* BaLaCuTeSe2 [Cmcm]: r2SCAN+rVV10 average QTAIM atomic volume of Ba 28.4 Å3, average QTAIM atomic volume of La 22.1 Å3, average QTAIM atomic volume of Cu 15.8 Å3, average QTAIM atomic volume of Te 41.2 Å3, average QTAIM atomic volume of Se 37.4 Å3
* Ba4TiP4 [P4_2/nmc]: r2SCAN+rVV10 shear modulus G 18.8 GPa, Young's modulus E 49.5 GPa, Poisson's ratio σ 0.31, density ρ 4.19 g/cc, bulk modulus (K) 44.2 GPa, A_U 0.59